YAg2Ge2 (I4/mmm) | r²SCAN | cell volume per atom 20 Å3/atom
rubidium manganese sulfide Rb2Mn5S6 (No. 8) | r²SCAN | cell volume per atom 26 Å3/atom